First-principles data

PET-OMat-S (machine-learned potential) predicts that RuAgCu2 in P3m1 has a bulk modulus of 155 GPa. DFT (PBEsol) predicts that Ag substituting for Cd (site 3 of 3) in Cd3Hg4ZnS8 in Pm (1 in 6) (remark: doubtful) has a net spin moment of the cell of 0.247 μB and a largest spin moment on one atom of 0.032 μB. optB88-vdW predicts that Au on the B site (Au_B) in low-pressure Mg3BN3 (1 in every 6 substituted) (remark: doubtful: it includes the strain energy of another functional's geometry) has a substitution energy of 5.20 eV. DFT (r2SCAN) predicts that rhombohedral Ag2MoBr6 in R-3, no. 148 (remark: doubtful: it includes the strain energy of another functional's geometry) has a formation energy of -0.70 eV/atom. DFT-LDA gives trigonal NaLiReI6 in P312, no. 149 (remark: not the ground state; doubtful: the gap is so narrow that the bands may be inverted) a hole mass (harmonic mean over directions) of 1.257 m_e. vdW-DF-cx gives the (110) face of L21 ScAu2Al (6.9 Å thick film) (remark: doubtful: it includes the strain energy of another functional's geometry) a surface energy of 1.54 J/m2. DFT (r2SCAN) predicts that Hf on the U site (Hf_U) in cubic USi3 in Pm-3m, no. 221 (doped with 12.5% hafnium) has a lattice constant a of 3.997 Å, a mean distance from the doped site to its 12 nearest neighbours of 2.804 Å and a change in volume per atom of -0.741 %. DFT (r2SCAN) predicts that the (101) face of tetragonal LuPb2 in I4/mmm, no. 139 (7.3 Å thick film) has a work function of 3.51 eV. r2SCAN+D3(BJ)-ATM predicts that the neutral Te vacancy (V_Te) (next to 1 Mg and 3 Zn) in monoclinic MgZn3S2Te2 in Pm, no. 6 (cell size N_atoms = 32) has a calculated widest gap near the Fermi level of 1.770 eV and a calculated gap between filled and empty levels of 1.770 eV. hybrid DFT (HSE06) gives tetragonal Ba4CaF10 in I4/m, no. 87 a calculated band gap of 8.69 eV. DFT (PBEsol) predicts that P on the S site (P_S) (site 2 of 3) in orthorhombic K3HWOS4 in Pmn21, no. 31 (1 in every 16 substituted) (remark: doubtful: two programs disagree under PBEsol) has a largest spin moment on one atom of 0.118 μB. HISS predicts that Hf on the Nb site (Hf_Nb) (next to 1 C and 5 N) in tetragonal ZrNbCN in P4mm, no. 99 (doped with 25% hafnium) has a density of states within about 0.4 eV of the Fermi level of 0.258 states/eV per atom.